* cesium technetium fluoride Cs2TcF6 [P-3m1, no. 164], K atom occupying a Cs lattice site, 16.7% K: DFT-HSE06 density of electronic states g(E) within roughly 0.4 eV on either side of the Fermi level 0.320 states/eV per atom
* Ti3Sn [Pm-3n], In substituting for Sn, 1 in 8: DFT-PBEsol density of electronic states g(E) within roughly 0.4 eV on either side of the Fermi level 1.487 states/eV per atom
* MoAl5 intermetallic [P6322, no. 182], Bi atom occupying a Mo lattice site, 1 in 8: r2SCAN+SOC density of electronic states g(E) within roughly 0.4 eV on either side of the Fermi level 0.301 states/eV per atom
* L12 TiCo3 [Pm-3m, no. 221], Ge atom occupying a Co lattice site, 1 in 24: DFT-r2SCAN (remark: doubtful: the cells may differ in a second way, such as a distortion that only some of them made, so their differences needn't come from the stated change) density of electronic states g(E) within roughly 0.4 eV on either side of the Fermi level 0.651 states/eV per atom, degree of spin polarisation around EF -76.02 %, M_tot per cell 18.33 μ_B, maximum local spin moment 1.976 μ_B
* rock-salt titanium monocarbide, Cr atom occupying a Ti lattice site, 12.5% Cr: DFT-PBEsol density of electronic states g(E) within roughly 0.4 eV on either side of the Fermi level 0.360 states/eV per atom, degree of spin polarisation around EF 19.71 %, M_tot per cell 0.780 μ_B, maximum local spin moment 0.576 μ_B
* strontium palladium rhodium germanide SrPdRhGe2 [P4/nmm, no. 129]: SG4 density of electronic states g(E) within roughly 0.4 eV on either side of the Fermi level 0.448 states/eV per atom
* Ti6PdSb [Pm-3], Mg substituting for Ti, 4.17% Mg: DFT-r2SCAN density of electronic states g(E) within roughly 0.4 eV on either side of the Fermi level 1.069 states/eV per atom
* Nb2Al [I4/mcm], neutral Al vacancy, 24-atom cell: HSEsol density of electronic states g(E) within roughly 0.4 eV on either side of the Fermi level 0.589 states/eV per atom
* titanium tantalum silicide Ti5Ta5Si6 [Amm2, no. 38], neutral Ti-on-Ta antisite defect (next to 5 Si, 6 Ta and 4 Ti), 32-atom cell: DFT-HSE06 density of electronic states g(E) within roughly 0.4 eV on either side of the Fermi level 0.530 states/eV per atom
* Rh3In intermetallic [I4/mmm, no. 139], Ni atom occupying a Rh lattice site (site 2 of 2), 16.7% Ni: DFT-HSE06 density of electronic states g(E) within roughly 0.4 eV on either side of the Fermi level 0.460 states/eV per atom, degree of spin polarisation around EF 7.06 %, M_tot per cell 3.144 μ_B, maximum local spin moment 0.992 μ_B
* Pt5Pd3 intermetallic [R-3m, no. 166], Ni atom occupying a Pd lattice site, 1 in 12: HISS density of electronic states g(E) within roughly 0.4 eV on either side of the Fermi level 0.471 states/eV per atom, degree of spin polarisation around EF -53.17 %, maximum local spin moment 1.543 μ_B
* Pt2Cu intermetallic [P3m1, no. 156], Pd atom occupying a Pt lattice site (site 1 of 4), 1 in 24: DFT-HSE06 density of electronic states g(E) within roughly 0.4 eV on either side of the Fermi level 0.509 states/eV per atom
* Sn3AsTe2 [C2/m, no. 12]: DFT-r2SCAN density of electronic states g(E) within roughly 0.4 eV on either side of the Fermi level 0.398 states/eV per atom
* barium palladium silver antimonide Ba2PdAg3Sb4 [P-4m2, no. 115], neutral interstitial H atom, 30-atom cell: DFT-r2SCAN (remark: doubtful) density of electronic states g(E) within roughly 0.4 eV on either side of the Fermi level 0.352 states/eV per atom
* hafnium nickel germanide Hf4NiGe4 [C2/m, no. 12], W atom occupying a Hf lattice site (14-fold site), 1 in 12: DFT-r2SCAN density of electronic states g(E) within roughly 0.4 eV on either side of the Fermi level 0.396 states/eV per atom
* NpTe [Pm-3m], Br substituting for Te, 1 in 16: DFT-PBEsol density of electronic states g(E) within roughly 0.4 eV on either side of the Fermi level 2.921 states/eV per atom, degree of spin polarisation around EF 88.50 %, M_tot per cell 77.25 μ_B, maximum local spin moment 4.125 μ_B
* calcium lanthanum palladium arsenide CaLaPd5As2 [P4/mmm, no. 123], neutral Ca-site vacancy, 36-atom cell: r2SCAN+SOC density of electronic states g(E) within roughly 0.4 eV on either side of the Fermi level 0.414 states/eV per atom
* TaNbMo6 [P4/mmm], Cr substituting for Nb, 1 in 4: DFT-HSE06 density of electronic states g(E) within roughly 0.4 eV on either side of the Fermi level 0.398 states/eV per atom
* Pt2Sn3 intermetallic [P63/mmc, no. 194], Cd atom occupying a Sn lattice site (10-fold site), 16.7% Cd: SCAN+rVV10 density of electronic states g(E) within roughly 0.4 eV on either side of the Fermi level 0.288 states/eV per atom
* ScHfZr2 [Pnma], Ta substituting for Zr (site 2 of 2), 1 in 16: DFT-PBEsol density of electronic states g(E) within roughly 0.4 eV on either side of the Fermi level 1.007 states/eV per atom
* LaPd2O4 [I41/a], neutral La-on-Pd antisite, 28-atom cell: DFT-r2SCAN density of electronic states g(E) within roughly 0.4 eV on either side of the Fermi level 0.528 states/eV per atom
* Cr3Si-type trimolybdenum silicide, Ca atom occupying a Mo lattice site, 1 in 24: r2SCAN+D3(BJ)-ATM density of electronic states g(E) within roughly 0.4 eV on either side of the Fermi level 0.461 states/eV per atom
* Y2Cr2CSi2 [C2/m, no. 12], neutral Si-site vacancy, 28-atom cell: HSE12s density of electronic states g(E) within roughly 0.4 eV on either side of the Fermi level 0.375 states/eV per atom
* YZn12 intermetallic [C2/m, no. 12]: DFT-PBEsol density of electronic states g(E) within roughly 0.4 eV on either side of the Fermi level 0.216 states/eV per atom